Simulation summary

Fe<sub>4</sub>IrAl<sub>5</sub>, (110) thin film, about 8 Å thick
functional: r2SCAN
density of states within about 0.2 eV of the Fermi level: 0.480 states/eV per atom
spin polarisation near the Fermi level: -31.08 %
largest spin moment on one atom: 2.748 μB

CuAsO<sub>4</sub> (I4<sub>1</sub>md, tetragonal), (100) surface plane, 9.5 Å film
functional: MACE-MPA-0+D3(BJ) (machine-learned potential)
surface energy: 0.6 J/m²